{"compound": "near-interface N_O in an a-Al2O3/a-InGa3Zn2O8 stack", "system": "z = 1.2 Å into a-Al2O3 (z = 0 at interface 1), bonding neighbors: 2 Al, 1 Ga", "method": "TASK", "remark": "one site in one model; a metastable level in HSE06; the glass itself may hold the carrier; not converged with the cell's size; the same calculation in HSE06 missed its lab check", "transition level above valence band of amorphous InGa3Zn2O8 (+2/+1) [eV]": 0.55}
{"compound": "a-In–Ga–Zn–O with cation ratio In:Ga:Zn = 1:4:1", "system": "O atom (bonded to 2 Ga and 1 Zn; 3.42 Å from the defect) at an O vacancy holding two H (charge 0; as two H on metals; the missing O was bonded to 2 Ga and 1 Zn; nearest metals Ga at 1.8 Å, Ga at 2.4 Å, Zn at 2.6 Å, Ga at 3.0 Å and Ga at 3.6 Å)", "method": "r2SCAN", "remark": "such values missed their lab check; a learned potential made the glass; includes a lasting rearrangement of the glass", "quadrupole coupling C_Q of ¹⁷O [MHz]": 5.07, "field-gradient asymmetry η": 0.85}
{"compound": "gas-phase dissociative ionization e⁻ + NbCl5(SMe2) → NbCl5⁺ + Me2S + 2 e⁻", "method": "PBE0-D3(BJ)//ωB97X-D3(BJ)", "remark": "not checked against measurements", "thermochemical threshold energy at 0 K [eV]": 10.93}
{"compound": "anatase TiO2 with 1 In for Ti and 1 interstitial H in 16 formula units", "system": "lowest arrangement found, stress-free, space group Pm, the ideal anatase cell's axes a ≤ b, single domain at 0 K and fixed strain", "method": "PBEsol", "remark": "the same calculation in r2SCAN+rVV10 missed its lab check; the cell is polar, so this may be a frozen ferroelectric's response", "lowest principal static permittivity": 27.4, "middle principal static permittivity": 66.2, "highest principal static permittivity": 89.0}
{"compound": "alpha-quartz SiO2", "space_group": "P3221", "system": "Mg on Si's site next to interstitial K, charge 0, spin 1/2, about C1 symmetry, nucleus: Si with 4 O at 1.59 to 1.66 Å, 3.65 Å from the atom with the most spin", "method": "PBEsol on HSE06 geometries", "remark": "HSE06, which gave the structure, may spread the hole too far", "net spin on the atom (in its Voronoi cell) [electrons]": 0.008}
{"compound": "shorted ZrO2-based FeCAP (Pca21 phase, (111) orientation) with Au(111) electrodes", "system": "6-cation-layer monodomain film, abrupt interfaces, face-centered cubic gold strained to match, cubic fluorite as the polarization reference", "method": "RPBE on r2SCAN+rVV10 geometries", "remark": "the same calculation in HSE06 missed its lab check; the electrode is strained by up to 6.8%; an electrode reconstructed", "electron barrier (interface that the polarization points away from) [eV]": 1.92, "electron barrier (interface that the polarization points toward) [eV]": 1.64, "hole barrier (interface that the polarization points away from) [eV]": 2.03, "hole barrier (interface that the polarization points toward) [eV]": 2.31}
{"compound": "corundum (Al2O3)", "system": "rhodium interstitial defect, charge 0, spin 1/2, about C1 symmetry, nucleus: O with 4 Al at 1.89 to 2.01 Å and 1 Rh at 2.41 Å, 2.41 Å from the atom with the most spin", "method": "DD-PBE0 on HSE06 geometries", "remark": "the sign means little, as η is near 1", "quadrupole coupling eQVzz/h of ¹⁷O [MHz]": -1.60}
{"compound": "Al2 As1 Sb1", "space_group": "P-4m2", "system": "molybdenum interstitial defect, ordered alloy", "method": "DD-RSH-CAM", "remark": "a lower state may be missing; a further charge may be stable; a charge may not be stable; this method missed its lab check", "highest stable charge [e]": 2}
{"compound": "H-covered Si(001)-2×1", "system": "neutral Al atom on Si's site, 2.36 nm² cell", "method": "HSE06-D3(BJ)//r2SCAN+rVV10", "remark": "r2SCAN+rVV10 missed its lab check; a state is metallic, and so sensitive to the k-mesh; its electronic state is in doubt", "segregation energy from the ninth atomic layer to the top atomic layer (negative if favourable) [eV]": -0.06, "segregation energy from the ninth atomic layer to the third atomic layer (between the dimer rows) (negative if favourable) [eV]": -0.21, "segregation energy from the ninth atomic layer to the third atomic layer (under a dimer row) (negative if favourable) [eV]": 0.20, "segregation energy from the ninth atomic layer to the fourth atomic layer (between the dimer rows) (negative if favourable) [eV]": -0.09, "segregation energy from the ninth atomic layer to the sixth atomic layer (negative if favourable) [eV]": -0.02, "segregation energy from the ninth atomic layer to the top atomic layer, with that site's H gone to the gas as ½ H2 (negative if favourable) [eV]": -0.44}
{"compound": "thermal atomic layer deposition of W on W(110) from WOF4 and (CH3)2NNH2, with WOF4 dosed first", "system": "doses: 10 Pa for 2 s then 100 Pa for 10 s, with 5 s purges", "method": "a mean-field microkinetic model on r2SCAN+rVV10//rev-vdW-DF2 (worse than guessing on published processes)", "remark": "this model missed its lab check; saturation is unsure, as dense layers rebuild the surface; no growth of W; that may be false, as this functional puts deposition too far uphill", "net W growth per cycle (400 °C) [atoms/nm²]": 0.00}
{"compound": "amorphous InGaZnO4 with a low mass density of 4.75 g cm⁻³", "system": "Zn atom (neighbours O at 1.96, 2.00, 2.01 and 2.02 Å; nearest metal Zn at 2.87 Å; 3.45 Å from the defect) at an O vacancy holding one H (charge 0; as H on metal; the missing O was bonded to 2 In and 1 Zn; nearest metals In at 2.1 Å, Zn at 2.5 Å, In at 2.5 Å, Zn at 2.6 Å and Zn at 3.7 Å)", "method": "HSE06 on r2SCAN geometries", "remark": "a learned potential made the glass; this form is never the stable one in HSE06", "net s spin on the atom (in its PAW sphere) [electrons]": 0.002, "net p spin on the atom (in its PAW sphere) [electrons]": 0.002, "net d spin on the atom (in its PAW sphere) [electrons]": 0.001}
{"compound": "N-vacancy defect near the interface between Si3N4 and Si(111)", "system": "depth 0.8 Å from interface 1 into amorphous Si3N4, site bonded to 3 Si, E_F at VBM(Si), relative to gas-phase N2 molecules", "method": "HSE06", "remark": "one site in one model; not checked against measurements", "formation energy (charge +1) [eV]": 2.34, "formation energy (charge 0) [eV]": 3.69, "formation energy (charge -1) [eV]": 4.67}